formula, symmetry, functional, V/N [Å³ per atom]
Ga2PAs, P4/mmm, GFN1-xTB (tight binding), 18.9